Calculated properties

According to DFT-r2SCAN, Sr3Al2N4 (space group Pnna) has an ε(0) of 20.

At the DFT-r2SCAN level, monazite-type CaSeO4 (space group P21/c) (at 300 K) shows a phononic part of the thermal conductivity of 1.7 W/(m K), an isotopically pure lattice thermal conductivity of 1.7 W/(m K), a lattice thermal conductivity at a crystallite size of 100 nm of 1.5 W/(m K), a lattice component of thermal diffusivity of 0.71 mm²/s, a volumetric specific heat at constant volume of 2.34 MJ/(m³ K) and a heat-capacity-weighted anharmonic linewidth-to-frequency ratio in percent of 3.7.

At the DFT-r2SCAN level, β-Ge3N4 (space group P63/m) shows a one-dimensional r.m.s. amplitude of vibration of germanium atoms at 298 K of 0.056 Å and a one-dimensional r.m.s. amplitude of vibration of nitrogen atoms at 298 K of 0.073 Å.

According to r2SCAN + spin-orbit coupling, holes in magnesium antimonate (space group P4_2/mnm) has a thermopower at 600 K for a doping level of 1e+18 cm⁻³ of 643 μV/K, a thermopower at 600 K for a doping level of 1e+19 cm⁻³ of 445 μV/K, a thermopower at 600 K for a doping level of 1e+20 cm⁻³ of 252 μV/K and a thermopower at 600 K for a doping level of 1e+21 cm⁻³ of 92 μV/K.

According to DFT-r2SCAN, Ba6Nb2O11 (space group P1) (remark: signs depend on the cell's orientation) has a piezoelectric tensor component e31 of -0.03 C m⁻², a piezoelectric tensor component e32 of 0.03 C m⁻², a piezoelectric tensor component e33 of -0.02 C m⁻², a piezoelectric tensor component e34 of 0.06 C m⁻², a piezoelectric tensor component e35 of -0.01 C m⁻² and a piezoelectric tensor component e36 of 0.01 C m⁻².

According to r2SCAN+U, Sr2MnHfO6 (space group I4/m) has a mean Sr on-site force constant of 101 N/m, a mean Mn on-site force constant of 453 N/m, a mean Hf on-site force constant of 400 N/m and a mean O on-site force constant of 196 N/m.

According to DFT-r2SCAN, the Ga 2p core level of zinc-blende GaP (space group F-43m) (reference: gallium, in space group 64) has a core-level binding energy referenced to the VBM of 1116.47 eV, a chemical shift of the core level of 0.07 eV, an initial-state shift of -0.59 eV and a screening contribution to the core-level shift of 0.65 eV.

According to r2SCAN+rVV10, MgGaAlTe2Se2 (space group C2) (at 600 kelvin) has a wavenumber below which vibrational modes carry 50% of the heat current of 35 1/cm and a wavenumber below which vibrational modes carry 90% of the heat current of 80 1/cm.

According to DFT-r2SCAN, Sr2TbCu2GaO7 (space group Ima2) (at 600 kelvin) has a cutoff frequency for 50% of the phonon heat transport in 100 nm grains of 72 1/cm and a cutoff frequency for 90% of the phonon heat transport in 100 nm grains of 485 1/cm.

At the DFT-r2SCAN level, Ca3Ni7Zn2 (space group R-3m) shows an energy below which phonons contribute half of the electrical resistivity at 77 K of 17 meV.

At the DFT-r2SCAN level, NaSm3GeS7 (space group P6_3) (at 600 kelvin) shows a cutoff frequency for 50% of the phonon heat transport in 100 nm grains of 44 1/cm and a cutoff frequency for 90% of the phonon heat transport in 100 nm grains of 114 1/cm.

At the DFT-PBEsol level, Mn2RuSn (space group I-4m2) shows a resistivity at 300 K with current parallel to a of 48 μΩ-cm and a c-axis resistivity at 300 K of 28 μΩ-cm.